Computed values

| crystal | symmetry | functional | result |
|---|---|---|---|
| norbergite (Mg3SiO4F2) | - | HSE06 | calculated smallest valence-to-conduction band separation at the same k-point 7.19 eV; calculated E_gap with SO coupling 7.19 eV |
| Ag1 Cu1 Se1 | C2/m | r2SCAN | average QTAIM charge of Ag 0.27 e; average QTAIM charge of Cu 0.29 e; average QTAIM charge of Se -0.56 e |
| Pt4AgZn5 | P4/mmm | r2SCAN | distance between the nearest platinum and zinc atoms 2.63 angstrom; distance between the nearest silver and zinc atoms 2.81 angstrom |
| Al1 Ca2 O6 Pt1 | P21/c | r2SCAN | B0 188 GPa |
| Ge4 Pd2 Y3 | C2/m | r2SCAN | unscreened Drude ħω_p 3.32 eV; lowest of the three principal unscreened plasma energies 2.82 eV; lowest plasmon energy ħω_pl 14.78 eV; plasmonic quality factor −ε1/ε2 at 633 nm 0.08; absorptance averaged over the solar spectrum in the opaque limit 48 %; T_vis of a 10 nm film 34 % |
| Sc4PdZnAl2 | R-3m | r2SCAN | Sc 3d contribution to N(EF) in states per eV per Sc atom 0.63; Pd 4d contribution to N(EF) in states per eV per Pd atom 0.29; Zn 3d contribution to N(EF) in states per eV per Zn atom 0.011; Al 3p contribution to N(EF) in states per eV per Al atom 0.24 |
| C15H22O2 | C2 | r2SCAN+rVV10 | me* at 3° from the (100) plane normal 5.4 mₑ; conduction-band effective mass along b 14 mₑ; electron effective mass at 3° from the c axis 28 mₑ |
| CaPb2O2Br2 | C2/m | r2SCAN+rVV10 | E above hull 0.0 meV per atom; crystal binding energy relative to isolated atoms 4.25 eV atom⁻¹; volumetric mass density 6.45 g/cm3; heat of formation with spin-orbit effects included -1.730 eV atom⁻¹ |
| O12 Rb2 Ru1 U3 | R-3m | r2SCAN | Ru-projected spin moment magnitude from a calculation with spin-orbit coupling 1.05 Bohr magnetons |
| TaMn2Pd9 | P4/mmm | r2SCAN | Mn-projected spin moment magnitude from a calculation with spin-orbit coupling 4.21 Bohr magnetons |
| Cu2 Ga1 Ti3 | P4/mmm | r2SCAN | product of resistivity and electron mean free path along the least favourable axis 41.2 ×10⁻¹⁶ Ω m² |
| Bi2 Se2 Te1 | R3m | r2SCAN+rVV10 shifted to the HSE06 gap | ordinary refractive index at 589 nm 6.23; nc(589 nm) 5.25 |
| ilmenite-type ZnTiO3 | R-3 | r2SCAN | bulk modulus divided by modulus of rigidity 3.09; longitudinal wave speed cL 7.31 km s⁻¹; shear wave velocity 3.47 km s⁻¹; average sound speed v_avg 3.91 km s⁻¹; θ_Debye 535 K; minimum lattice thermal conductivity κ_min 1.7 W/(m K) |
| Bi2 Mg1 O6 Pb1 | R3 | r2SCAN | ⟨V_Bader⟩(Pb) 14.0 Å³; ⟨V_Bader⟩(Bi) 19.0 Å³; ⟨V_Bader⟩(Mg) 4.9 Å³; ⟨V_Bader⟩(O) 14.0 Å³ |
| Cu2 Hg1 S1 Si1 Te3 | Cm | r2SCAN+rVV10 | VB1–VB2 splitting 0.08 eV |
| P3 S1 Sc4 | Pm-3m | r2SCAN | ε2^inter(0.5 eV) 7.8; ε2^inter(0.75 eV) 2.5; ε2^inter(1 eV) 4.1; ε2^inter(1.25 eV) 7.6; ε2^inter(1.5 eV) 7.7; ε2^inter(2 eV) 8.0 |